DFT results

Crystal & Space group & System & Theory & Remark & E$_{vac}$ − E$_{F}$ [eV] \\
\hline
LaScGa$_{2}$ (110) surface & Fm-3m, No. 225 & 12.5 Å film & DFT (PBEsol) & - & 3.49 \\
Cs$_{5}$CuAs$_{2}$ (10-10) surface & R-3m, No. 166 & 5.3 Å film & r2SCAN meta-GGA & - & 1.45 \\
Y$_{4}$PdCu$_{2}$Zn & - & (11-20) film, about 7 Å thick ({110} on the underlying cubic axes) & MS-PBEl & - & 3.18 \\
Fe$_{2}$Si (10-10) surface & P-62m, No. 189 & 22.2 Å film & HSE06 hybrid DFT & - & 4.66 \\
ZrMoN$_{2}$ (010) surface & Pnma, No. 62 & 7.6 Å film & HSE06 hybrid DFT & - & 3.76 \\
YPtZnAl$_{2}$ (100) surface & I4mm, No. 107 & 10.2 Å film & DFT (PBEsol) & - & 4.24 \\
SrCaAg (001) surface & C2/m, No. 12 & 14.5 Å film & HSE06 hybrid DFT & - & 2.69 \\
Ge$_{3}$C & - & (11-20) film, about 7 Å thick ({110} on the underlying cubic axes), with Si for the outermost Ge & optPBE-vdW & - & 4.78 \\
Hf$_{2}$PdNi$_{3}$Al$_{2}$ (11-20) surface & P3m1, No. 156 & 10.2 Å film & r2SCAN meta-GGA & - & 4.44 \\
Ni$_{3}$In$_{4}$ (110) surface & C2/m, No. 12 & 3.9 Å film & HISS & - & 3.74 \\
Pt$_{4}$Pd$_{5}$Zn$_{4}$ & - & (110) film, about 14 Å thick (on the ordered crystal's own axes), with Au for the outermost Pt & optB88-vdW & - & 4.77 \\
Mo$_{6}$Ni$_{7}$ (10-11) surface & R-3m, No. 166 & 12.1 Å film & HSEsol & - & 4.49 \\
Mg$_{5}$In$_{6}$Ga (001) surface & Immm, No. 71 & 6.7 Å film & HSE06 hybrid DFT & - & 4.00 \\
CoPt2Ni4 & - & (100) film, about 8 Å thick (on the ordered crystal's own axes) & HSE06 hybrid DFT & doubtful & 4.39 \\
RhSn$_{4}$ (101) surface & P4/nbm, No. 125 & 8.5 Å film & r2SCAN meta-GGA & - & 4.43 \\
IrNiSe$_{4}$ & C2/m, No. 12 & sheet, 2 layers & HSEsol & - & 5.68 \\
CsF2 & - & (001) film, about 11 Å thick, with Cl for the outermost F & v2-sregTM & - & 6.29 \\
V$_{2}$Te$_{3}$ & - & sheet & BEEF-vdW & - & 4.83 \\
Y2PdAs2 & P63mc & (10-10) surface, 11.0 Å film & r²SCAN+D3(BJ) & - & 3.54 \\
La$_{6}$In$_{2}$N (111) surface & Fm-3m, No. 225 & 5.8 Å film & r²SCAN+SOC & - & 2.90 \\
Sb$_{3}$Te$_{2}$Se$_{2}$ (110) surface & C2/m, No. 12 & 12.2 Å film & r2SCAN meta-GGA & - & 4.23 \\
TiNb$_{10}$ (001) surface & C2/m, No. 12 & 6.2 Å film & r2SCAN meta-GGA & - & 3.77 \\
La$_{4}$Ga$_{2}$Al (10-11) surface & R-3m, No. 166 & 13.3 Å film & HSE06 hybrid DFT & - & 2.68 \\
Pd$_{3}$As$_{2}$ (010) surface & Ibam, No. 72 & 10.2 Å film & DFT (PBEsol) & - & 4.63 \\